Ir(CO)2⁺ formation from gas-phase IrCl(CO)2 (e⁻ + IrCl(CO)2 → Ir(CO)2⁺ + Cl + 2e⁻) by r²SCAN-D4//ωB97X-D3(BJ) (remark: not checked against measurements; a ground state's spin is unsure) → thermochemical onset at 0 K 12.69 eV